1. IrWSi in Pnma, no. 62: DFT (r2SCAN) density 15.84 g/cm³, states at Fermi level 0.35 per eV per atom